Simulation summary

1. H2O adsorbed on Ru(0001) precovered with 2.9 CH2CHCH2 per nm², 1.02 nm² cell: rev-vdW-DF2 longest O–H bond in the adsorbed species 0.99 Å
2. H2O2 adsorbed on Mo(110) already carrying 4.5 N(CH3)2 adsorbates per square nanometre, surface cell area 1.12 nm²: rev-vdW-DF2 longest O–H bond in the adsorbed species 1.00 Å, oxygen–oxygen bond length in the adsorbate 1.47 Å